Simulation summary

1. rhombohedral Ir3Ta (space group R-3m, #166), (0001) slab, t_film = 11.1 Å: HSE12s work function 5.58 eV
2. tetragonal Cu2NiMn (space group I4/mmm, #139), (100) slab, t_film = 5.3 Å: GGA-PBEsol work function 4.61 eV
3. cubic AlAgYCa (space group F-43m, #216), (110) slab, t_film = 10.2 Å: HSE06 hybrid DFT work function 3.25 eV
4. Hf2Au3Cu, (110) film, about 7 Å thick, with Ag for the outermost Au: BEEF-vdW work function 4.62 eV
5. rhombohedral RuKO3 (space group R-3m, #166), (10-11) slab, t_film = 8.9 Å: r2SCAN meta-GGA work function 3.20 eV
6. Ca2In2Bi3 (space group C2/m), (001) surface, 10.5 Å film: HSE06 hybrid DFT work function 3.92 eV
7. tetragonal Ni4Pt4Co5 (space group I4/m, #87), (101) slab, t_film = 10.2 Å: r2SCAN meta-GGA work function 4.53 eV
8. orthorhombic Ag6Au2Sb (space group Immm, #71), (010) slab, t_film = 8.7 Å: HSE06 hybrid DFT work function 4.09 eV